DFT results

We ran DFT (r2SCAN) on ZrO2 (Pca2₁) doped with Ce at 6.25% of the cation sublattice (film orientation (111), biaxial strain +2%, alloy model: one Zr30Ce2O64 SQS, domain state: single, tensor axes: 1 = long axis, 3 = P direction from the fluorite reference) (remark: not checked against measurements) and found that its elastic constant C44 is 75 GPa, its elastic constant C55 is 53 GPa and its elastic constant C66 is 92 GPa.
We ran DFT (LDA) on polar orthorhombic (Pca21) Hf0.5Zr0.5O2 with Cr on 6.25% of the cation sites and compensating vacancies on 1.56% of the O sites (stress-free, one quasi-random Hf15Zr15Cr2O63 cell, single domain, axis 1 the long one and 3 along the polarization as counted from fluorite) (remark: not checked against measurements) and found that its elastic constant C44 is 86 GPa, its elastic constant C55 is 82 GPa and its elastic constant C66 is 126 GPa.
When polar orthorhombic (Pca21) ZrO2 ((101) film at +1% biaxial strain, single domain, axis 1 the long one and 3 along the polarization as counted from fluorite) is calculated with DFT (LDA) (remark: not checked against measurements), the elastic constant C44 is 83 GPa, the elastic constant C55 is 87 GPa and the elastic constant C66 is 124 GPa.
We ran DFT (PBEsol) on ZrO2:(Ga,Nb) in the polar Pca2₁ phase, on 6.25% and 6.25% of cation sites respectively (zero external stress, one Zr28Ga2Nb2O64 SQS supercell, one domain, index 1 for the long axis and 3 for the polar axis, pointing along P relative to fluorite) (remark: not checked against measurements) and found that its elastic constant C44 is 74 GPa, its elastic constant C55 is 71 GPa and its elastic constant C66 is 105 GPa.
We ran hybrid DFT (HSE06) on V,N-codoped polar orthorhombic Hf0.5Zr0.5O2 (Pca2₁) with V on 12.5% of cation sites and N on 6.25% of anion sites (zero external stress, one Hf14Zr14V4O60N4 SQS supercell, one domain, index 1 for the long axis and 3 for the polar axis, pointing along P relative to fluorite) (remark: not checked against measurements; the polar phase is strongly distorted) and found that its elastic constant C44 is 77 GPa, its elastic constant C55 is 30 GPa and its elastic constant C66 is 82 GPa.
When polar orthorhombic (Pca21) Hf0.5Zr0.5O2 with Ca on 6.25% of the cation sites and Nb on 12.5% of the cation sites (stress-free, one quasi-random Hf13Zr13Nb4Ca2O64 cell, single domain, axis 1 the long one and 3 along the polarization as counted from fluorite) is calculated with DFT (LDA) (remark: not checked against measurements), the elastic constant C44 is 84 GPa, the elastic constant C55 is 90 GPa and the elastic constant C66 is 128 GPa.
We ran DFT (LDA) on Ga-substituted polar orthorhombic Hf0.5Zr0.5O2 with Ga on 6.25% of cation sites and 1.56% of the O sites vacant to compensate it (film orientation (001), biaxial strain -3%, alloy model: one Hf15Zr15Ga2O63 SQS, domain state: single, tensor axes: 1 = long axis, 3 = P direction from the fluorite reference) (remark: not checked against measurements) and found that its elastic constant C44 is 79 GPa, its elastic constant C55 is 87 GPa and its elastic constant C66 is 137 GPa.
We ran DFT (r2SCAN) on HfO2 (Pca2₁) doped with Sn at 6.25% of the cation sublattice (zero external stress, one Hf30Sn2O64 SQS supercell, one domain, index 1 for the long axis and 3 for the polar axis, pointing along P relative to fluorite) (remark: not checked against measurements) and found that its elastic constant C44 is 96 GPa, its elastic constant C55 is 85 GPa and its elastic constant C66 is 132 GPa.
We ran DFT (r2SCAN) on HfO2:(In,Nb) in the polar Pca2₁ phase, on 12.5% and 12.5% of cation sites respectively (zero external stress, one Hf24In4Nb4O64 SQS supercell, one domain, index 1 for the long axis and 3 for the polar axis, pointing along P relative to fluorite) (remark: not checked against measurements) and found that its elastic constant C44 is 89 GPa, its elastic constant C55 is 78 GPa and its elastic constant C66 is 120 GPa.
We ran r2SCAN+rVV10 on Hf0.5Zr0.5O2:(Al,Ta) in the polar Pca2₁ phase, on 3.12% and 3.12% of cation sites respectively (zero external stress, one Hf15Zr15AlTaO64 SQS supercell, one domain, index 1 for the long axis and 3 for the polar axis, pointing along P relative to fluorite) (remark: not checked against measurements) and found that its elastic constant C44 is 89 GPa, its elastic constant C55 is 89 GPa and its elastic constant C66 is 127 GPa.
We ran hybrid DFT (HSE06) on Fe-substituted polar orthorhombic Hf0.5Zr0.5O2 with Fe on 12.5% of cation sites and 3.12% of the O sites vacant to compensate it (zero external stress, one Hf14Zr14Fe4O62 SQS supercell, one domain, index 1 for the long axis and 3 for the polar axis, pointing along P relative to fluorite) (remark: not checked against measurements) and found that its elastic constant C44 is 74 GPa, its elastic constant C55 is 51 GPa and its elastic constant C66 is 85 GPa.
When polar orthorhombic (Pca21) Hf0.5Zr0.5O2 (film orientation (001), biaxial strain +2%, alloy model: one Hf16Zr16O64 SQS, domain state: single, tensor axes: 1 = long axis, 3 = P direction from the fluorite reference) is calculated with DFT (LDA) (remark: not checked against measurements), the elastic constant C44 is 88 GPa, the elastic constant C55 is 84 GPa and the elastic constant C66 is 118 GPa.
We ran DFT (LDA) on vacancy-compensated, anion-doped Pca2₁ Hf0.5Zr0.5O2 with N on 3.12% of anion sites and 1.56% of O sites empty (film orientation (001), biaxial strain 0%, alloy model: one Hf16Zr16O61N2 SQS, domain state: single, tensor axes: 1 = long axis, 3 = P direction from the fluorite reference) (remark: not checked against measurements) and found that its elastic constant C44 is 86 GPa, its elastic constant C55 is 92 GPa and its elastic constant C66 is 126 GPa.
When Sr-substituted polar orthorhombic ZrO2 with Sr on 3.12% of cation sites and 1.56% of the O sites vacant to compensate it (film orientation (001), biaxial strain +2%, alloy model: one Zr31SrO63 SQS, domain state: single, tensor axes: 1 = long axis, 3 = P direction from the fluorite reference) is calculated with DFT (LDA) (remark: not checked against measurements), the elastic constant C44 is 79 GPa, the elastic constant C55 is 72 GPa and the elastic constant C66 is 99 GPa.
We ran DFT (PBEsol) on Al-substituted polar orthorhombic HfO2 with Al on 6.25% of cation sites and 1.56% of the O sites vacant to compensate it (film orientation (001), biaxial strain 0%, alloy model: one Hf30Al2O63 SQS, domain state: single, tensor axes: 1 = long axis, 3 = P direction from the fluorite reference) (remark: not checked against measurements) and found that its elastic constant C44 is 70 GPa, its elastic constant C55 is 59 GPa and its elastic constant C66 is 102 GPa.
We ran r2SCAN+rVV10 on Mg-substituted polar orthorhombic HfO2 with Mg on 3.12% of cation sites and 1.56% of the O sites vacant to compensate it (film orientation (001), biaxial strain 0%, alloy model: one Hf31MgO63 SQS, domain state: single, tensor axes: 1 = long axis, 3 = P direction from the fluorite reference) (remark: not checked against measurements) and found that its elastic constant C44 is 92 GPa, its elastic constant C55 is 90 GPa and its elastic constant C66 is 130 GPa.
When polar orthorhombic (Pca21) Hf0.5Zr0.5O2 with Lu on 12.5% of the cation sites and Ta on 12.5% of the cation sites (stress-free, one quasi-random Hf12Zr12Lu4Ta4O64 cell, single domain, axis 1 the long one and 3 along the polarization as counted from fluorite) is calculated with hybrid DFT (HSE06) (remark: not checked against measurements), the elastic constant C44 is 91 GPa, the elastic constant C55 is 80 GPa and the elastic constant C66 is 123 GPa.
We ran DFT (PBEsol) on B-substituted polar orthorhombic ZrO2 with B on 12.5% of cation sites and 3.12% of the O sites vacant to compensate it (zero external stress, one Zr28B4O62 SQS supercell, one domain, index 1 for the long axis and 3 for the polar axis, pointing along P relative to fluorite) (remark: not checked against measurements; the polar phase is strongly distorted) and found that its elastic constant C44 is 55 GPa, its elastic constant C55 is 56 GPa and its elastic constant C66 is 62 GPa.
When vacancy-compensated, anion-doped Pca2₁ HfO2 with N on 6.25% of anion sites and 3.12% of O sites empty (σ = 0, Hf32O58N4 simulation cell, monodomain, direction 1 = longest axis, direction 3 = +P defined from the fluorite structure) is calculated with DFT (LDA) (remark: not checked against measurements), the elastic constant C44 is 78 GPa, the elastic constant C55 is 85 GPa and the elastic constant C66 is 114 GPa.
We ran DFT (r2SCAN) on Mg-substituted polar orthorhombic Hf0.5Zr0.5O2 with Mg on 6.25% of cation sites and 3.12% of the O sites vacant to compensate it (film orientation (111), biaxial strain +2%, alloy model: one Hf15Zr15Mg2O62 SQS, domain state: single, tensor axes: 1 = long axis, 3 = P direction from the fluorite reference) (remark: not checked against measurements) and found that its elastic constant C44 is 68 GPa, its elastic constant C55 is 52 GPa and its elastic constant C66 is 83 GPa.
When Tm-substituted polar orthorhombic ZrO2 with Tm on 18.8% of cation sites and 4.69% of the O sites vacant to compensate it (zero external stress, one Zr26Tm6O61 SQS supercell, one domain, index 1 for the long axis and 3 for the polar axis, pointing along P relative to fluorite) is calculated with DFT (r2SCAN) (remark: not checked against measurements; the polar phase is strongly distorted), the elastic constant C44 is 62 GPa, the elastic constant C55 is 59 GPa and the elastic constant C66 is 68 GPa.
We ran r2SCAN+rVV10 on polar orthorhombic (Pca2_1) ZrO2, La on 6.25% of cation sites, Ga on 6.25% of cation sites, compensating O vacancies on 3.12% of O sites (zero external stress, one Zr28La2Ga2O62 SQS supercell, one domain, index 1 for the long axis and 3 for the polar axis, pointing along P relative to fluorite) (remark: not checked against measurements; the polar phase is strongly distorted) and found that its elastic constant C44 is 50 GPa, its elastic constant C55 is 43 GPa and its elastic constant C66 is 63 GPa.
When polar orthorhombic (Pca2_1) ZrO2, La on 3.12% of cation sites, Gd on 3.12% of cation sites, compensating O vacancies on 1.56% of O sites (zero external stress, one Zr30LaGdO63 SQS supercell, one domain, index 1 for the long axis and 3 for the polar axis, pointing along P relative to fluorite) is calculated with hybrid DFT (HSE06) (remark: not checked against measurements), the elastic constant C44 is 83 GPa, the elastic constant C55 is 73 GPa and the elastic constant C66 is 107 GPa.
We ran r2SCAN+rVV10 on HfO2:(Y,Ta) in the polar Pca2₁ phase, on 3.12% and 3.12% of cation sites respectively (zero external stress, one Hf30YTaO64 SQS supercell, one domain, index 1 for the long axis and 3 for the polar axis, pointing along P relative to fluorite) (remark: not checked against measurements) and found that its elastic constant C44 is 98 GPa, its elastic constant C55 is 98 GPa and its elastic constant C66 is 140 GPa.
We ran DFT (r2SCAN) on polar orthorhombic (Pca2_1) ZrO2, Gd on 6.25% of cation sites, Ga on 6.25% of cation sites, compensating O vacancies on 3.12% of O sites (zero external stress, one Zr28Gd2Ga2O62 SQS supercell, one domain, index 1 for the long axis and 3 for the polar axis, pointing along P relative to fluorite) (remark: not checked against measurements) and found that its elastic constant C44 is 65 GPa, its elastic constant C55 is 28 GPa and its elastic constant C66 is 79 GPa.
When polar orthorhombic (Pca21) Hf0.5Zr0.5O2 with Ge on 6.25% of the cation sites ((111) film at +1% biaxial strain, one quasi-random Hf15Zr15Ge2O64 cell, single domain, axis 1 the long one and 3 along the polarization as counted from fluorite) is calculated with DFT (r2SCAN) (remark: not checked against measurements), the elastic constant C44 is 81 GPa, the elastic constant C55 is 41 GPa and the elastic constant C66 is 92 GPa.
When Sc-substituted polar orthorhombic HfO2 with Sc on 6.25% of cation sites and 1.56% of the O sites vacant to compensate it (film orientation (111), biaxial strain -3%, alloy model: one Hf30Sc2O63 SQS, domain state: single, tensor axes: 1 = long axis, 3 = P direction from the fluorite reference) is calculated with DFT (r2SCAN) (remark: not checked against measurements), the elastic constant C44 is 92 GPa, the elastic constant C55 is 96 GPa and the elastic constant C66 is 135 GPa.
When Mg-substituted polar orthorhombic ZrO2 with Mg on 3.12% of cation sites and 1.56% of the O sites vacant to compensate it (film orientation (111), biaxial strain +1%, alloy model: one Zr31MgO63 SQS, domain state: single, tensor axes: 1 = long axis, 3 = P direction from the fluorite reference) is calculated with DFT (PBEsol) (remark: not checked against measurements), the elastic constant C44 is 72 GPa, the elastic constant C55 is 67 GPa and the elastic constant C66 is 102 GPa.
When La-substituted polar orthorhombic HfO2 with La on 12.5% of cation sites and 3.12% of the O sites vacant to compensate it (film orientation (111), biaxial strain 0%, alloy model: one Hf28La4O62 SQS, domain state: single, tensor axes: 1 = long axis, 3 = P direction from the fluorite reference) is calculated with r2SCAN+rVV10 (remark: not checked against measurements), the elastic constant C44 is 76 GPa, the elastic constant C55 is 65 GPa and the elastic constant C66 is 88 GPa.
We ran DFT (PBEsol) on polar orthorhombic (Pca2_1) Hf0.5Zr0.5O2, Y on 12.5% of cation sites, Ge on 6.25% of cation sites, compensating O vacancies on 3.12% of O sites (zero external stress, one Hf13Zr13Y4Ge2O62 SQS supercell, one domain, index 1 for the long axis and 3 for the polar axis, pointing along P relative to fluorite) (remark: not checked against measurements) and found that its elastic constant C44 is 56 GPa, its elastic constant C55 is 61 GPa and its elastic constant C66 is 90 GPa.
When polar orthorhombic (Pca21) HfO2 with Ca on 6.25% of the cation sites and compensating vacancies on 3.12% of the O sites ((001) film at 0% biaxial strain, one quasi-random Hf30Ca2O62 cell, single domain, axis 1 the long one and 3 along the polarization as counted from fluorite) is calculated with DFT (PBEsol) (remark: not checked against measurements), the elastic constant C44 is 83 GPa, the elastic constant C55 is 76 GPa and the elastic constant C66 is 109 GPa.
When Y-doped ferroelectric orthorhombic HfO2 (Pca2_1, 12.5% of cation sites) with charge-compensating vacancies on 3.12% of the O sites and the dopants successively filling adjacent cation planes perpendicular to the a axis (σ = 0, Hf28Y4O62 simulation cell, monodomain, direction 1 = longest axis, direction 3 = +P defined from the fluorite structure) is calculated with DFT (PBEsol) (remark: not checked against measurements), the elastic constant C44 is 72 GPa, the elastic constant C55 is 69 GPa and the elastic constant C66 is 98 GPa.